With rev-vdW-DF2, we obtain for adsorbed SiCH2CHCH2 on Ni–Si-terminated NiSi(010) (lattice constants ordered b < a < c) a smallest bond length between C of the adsorbate and Si of the surface of 1.93 Å, a smallest bond length between Si of the adsorbate and Ni of the surface of 2.28 Å, a nearest-neighbour distance from adsorbate Si to surface Si of 2.31 Å, a longest intra-adsorbate C-H bond length of 1.11 Å, a maximum C-C bond length within the adsorbate of 1.54 Å and a d(C–Si) in the adsorbate of 1.96 Å.
Calculations on CH2 adsorbed on the Co/Si-terminated CoSi2(110) surface with rev-vdW-DF2 yield a smallest bond length between C of the adsorbate and Si of the surface of 1.92 Å and a d(C–H) in the adsorbate of 1.10 Å.